Simulation summary

Task: estimate the r2SCAN result for BaS3 [Aea2] (+2.4% uniaxial strain along [010]).
Answer: longest center-to-vertex distance in the Ba coordination polyhedron 3.490 Å and mean transverse normal strain -1.023 %

Task: estimate the r2SCAN result for Ba₂MgIn₃ [No. 8] (at 1.5 GPa).
Answer: longest center-to-vertex distance in the Ba coordination polyhedron 4.383 Å and volume change -4.296 %

Task: estimate the r2SCAN result for BaCF [No. 12] (+2.4% biaxial strain in the (001) plane).
Answer: longest center-to-vertex distance in the Ba coordination polyhedron 3.022 Å and relative change in the (001) interplanar spacing -2.241 %

Q: What does r2SCAN give for BaTaNbO₆ [No. 8] (+0.75% uniaxial strain along [001])?
A: The longest center-to-vertex distance in the Ba coordination polyhedron is 2.711 Å and the mean transverse normal strain is -0.120 %.

Task: estimate the r2SCAN result for BaSr₂CaO₄ [No. 65] (-0.8% biaxial strain in the (001) plane).
Answer: longest center-to-vertex distance in the Ba coordination polyhedron 2.685 Å and relative change in the (001) interplanar spacing 0.583 %

Q: What does r2SCAN give for BaIn₂ [No. 74] (+1.5% biaxial strain in the (001) plane)?
A: The longest center-to-vertex distance in the Ba coordination polyhedron is 4.444 Å and the relative change in the (001) interplanar spacing is -1.216 %.

Task: estimate the r2SCAN result for Ba₄SSe₃ [No. 65] (+2.4% biaxial strain in the (100) plane).
Answer: longest center-to-vertex distance in the Ba coordination polyhedron 3.412 Å and relative change in the (100) interplanar spacing -1.646 %

Q: What does r2SCAN give for barium zinc oxide (BaZnO₂) [No. 63] (at 5 GPa) (remark: doubtful: two programs disagree under PBEsol)?
A: The longest center-to-vertex distance in the Ba coordination polyhedron is 2.733 Å.

Task: estimate the HSE06 result for Ba2LaRuO6 [P-1] (remark: not the ground state).
Answer: longest center-to-vertex distance in the Ba coordination polyhedron 3.341 Å

Q: What does r2SCAN give for Ba₂Tl₂O₅ [No. 46] (-2.4% biaxial strain in the (001) plane)?
A: The longest center-to-vertex distance in the Ba coordination polyhedron is 2.966 Å and the relative change in the (001) interplanar spacing is 2.609 %.

Task: estimate the r2SCAN result for BaZnTe₂O₇ [No. 40] (at 7.5 GPa).
Answer: longest center-to-vertex distance in the Ba coordination polyhedron 2.928 Å and volume change -7.745 %

Q: What does r2SCAN give for BaSiP₂O₈ [No. 12] (at 6 GPa)?
A: The longest center-to-vertex distance in the Ba coordination polyhedron is 2.907 Å and the volume change is -6.689 %.

Q: What does r2SCAN give for Ba2SrO3 [Immm] (+3% uniaxial strain along [010])?
A: The longest center-to-vertex distance in the Ba coordination polyhedron is 2.795 Å and the mean transverse normal strain is -0.704 %.

Task: estimate the r2SCAN result for Ba₂BiNbO₆ [No. 12] (-0.8% uniaxial strain along [001]).
Answer: longest center-to-vertex distance in the Ba coordination polyhedron 2.816 Å and mean transverse normal strain 0.288 %

Q: What does r2SCAN give for Ba₂Bi₃ [No. 71] (+2% biaxial strain in the (001) plane)?
A: The longest center-to-vertex distance in the Ba coordination polyhedron is 3.736 Å and the relative change in the (001) interplanar spacing is -0.903 %.

Q: What does r2SCAN give for orthorhombic barium silicide (-3% uniaxial strain along [010])?
A: The longest center-to-vertex distance in the Ba coordination polyhedron is 4.020 Å and the mean transverse normal strain is 1.004 %.